First-principles data

Formula  System  Theory  Remark  Result
gas-phase reaction GaBr3(C2H4) → GaBr3 + C2H4  -  a collision-limit estimate on r2SCAN-D4//PBE0-D3(BJ)  not checked against measurements; a ligand is only loosely held  upper-bound log10 k(p→∞) at 200 °C, with k in s⁻¹ 12.7
gas-phase reaction Zr(NH2)3(NMe2) → Zr(NH2)3 + NMe2  -  a collision-limit estimate on r2SCAN-D4//PBE0-D3(BJ)  not checked against measurements  upper-bound log10 k(p→∞) at 200 °C, with k in s⁻¹ -18.3; upper-bound log10 k(p→∞) at 300 °C, with k in s⁻¹ -11.8; upper-bound log10 k(p→∞) at 400 °C, with k in s⁻¹ -7.3
gas-phase reaction Pt(C5Me5)2 → Pt(C5Me5) + C5Me5  -  a collision-limit estimate on PBE0-D3(BJ)  not checked against measurements  upper-bound log10 k(p→∞) at 200 °C, with k in s⁻¹ -13.2; upper-bound log10 k(p→∞) at 300 °C, with k in s⁻¹ -7.1; upper-bound log10 k(p→∞) at 400 °C, with k in s⁻¹ -2.8
gas-phase reaction AsMe2(NiPr2) → AsMe2 + NiPr2  -  a collision-limit estimate on ωB97M-V//PBE0-D3(BJ)  not checked against measurements  upper-bound log10 k(p→∞) at 200 °C, with k in s⁻¹ -5.2; upper-bound log10 k(p→∞) at 300 °C, with k in s⁻¹ -0.8; upper-bound log10 k(p→∞) at 400 °C, with k in s⁻¹ 2.3
the gas-phase reaction Hf(OSiMe3)4 → Hf(OSiMe3)3 + OSiMe3  -  a collision-limit estimate on r2SCAN-D4//PBE0-D3(BJ)  not checked against measurements  upper-bound log10 k(p→∞) at 200 °C, with k in s⁻¹ -40.5; upper-bound log10 k(p→∞) at 300 °C, with k in s⁻¹ -29.7; upper-bound log10 k(p→∞) at 400 °C, with k in s⁻¹ -22.1
gas-phase reaction SbI3 → SbI2 + I  -  a collision-limit estimate on ωB97M-V//PBE0-D3(BJ)  not checked against measurements  upper-bound log10 k(p→∞) at 200 °C, with k in s⁻¹ -3.3; upper-bound log10 k(p→∞) at 300 °C, with k in s⁻¹ 0.3; upper-bound log10 k(p→∞) at 400 °C, with k in s⁻¹ 2.8
gas-phase reaction Si(OMe)3(Me-amd) → Si(OMe)2(Me-amd) + OMe  Me-amd: N,N'-dimethylacetamidinato  a collision-limit estimate on PBE0-D3(BJ)  not checked against measurements  upper-bound log10 k(p→∞) at 200 °C, with k in s⁻¹ -27.7; upper-bound log10 k(p→∞) at 300 °C, with k in s⁻¹ -19.4; upper-bound log10 k(p→∞) at 400 °C, with k in s⁻¹ -13.6
gas-phase reaction Ga(dmp) → Ga + dmp  dmp: 3-dimethylaminopropyl  a collision-limit estimate on CCSD(T)//PBE0-D3(BJ)  not checked against measurements  upper-bound log10 k(p→∞) at 200 °C, with k in s⁻¹ -14.8; upper-bound log10 k(p→∞) at 300 °C, with k in s⁻¹ -9.2; upper-bound log10 k(p→∞) at 400 °C, with k in s⁻¹ -5.2
gas-phase reaction Y(mmp)3 → Y(mmp)2 + mmp  mmp: 1-methoxy-2-methyl-2-propoxo  a collision-limit estimate on ωB97M-V//PBE0-D3(BJ)  not checked against measurements; the functionals disagree widely  upper-bound log10 k(p→∞) at 200 °C, with k in s⁻¹ -40.5; upper-bound log10 k(p→∞) at 300 °C, with k in s⁻¹ -29.7; upper-bound log10 k(p→∞) at 400 °C, with k in s⁻¹ -22.2
gas-phase reaction Al(NH2)2(NMe2) → Al(NH2)(NMe2) + NH2  -  a collision-limit estimate on CCSD(T)//PBE0-D3(BJ)  not checked against measurements  upper-bound log10 k(p→∞) at 200 °C, with k in s⁻¹ -30.7; upper-bound log10 k(p→∞) at 300 °C, with k in s⁻¹ -22.2; upper-bound log10 k(p→∞) at 400 °C, with k in s⁻¹ -16.2
gas-phase reaction Cu(acac)(C2Me2) → Cu(acac) + butyne  C2Me2: 2-butyne, acac: acetylacetonato, butyne: 2-butyne  a collision-limit estimate on r2SCAN-D4//PBE0-D3(BJ)  not checked against measurements  upper-bound log10 k(p→∞) at 200 °C, with k in s⁻¹ -3.0; upper-bound log10 k(p→∞) at 300 °C, with k in s⁻¹ 0.8; upper-bound log10 k(p→∞) at 400 °C, with k in s⁻¹ 3.4
the gas-phase reaction BMe2(vinyl) → BMe2 + vinyl  -  a collision-limit estimate on ωB97M-V//PBE0-D3(BJ)  not checked against measurements  upper-bound log10 k(p→∞) at 200 °C, with k in s⁻¹ -33.5; upper-bound log10 k(p→∞) at 300 °C, with k in s⁻¹ -24.2; upper-bound log10 k(p→∞) at 400 °C, with k in s⁻¹ -17.7